Simulation summary

With r2SCAN meta-GGA, we obtain for BaSTe2 (No. 113) (remark: doubtful: the cell and its end members may not have kept one structure) an energy of mixing from BaTe3 and BaS3 in the P-421m structure of 127.6 meV/atom.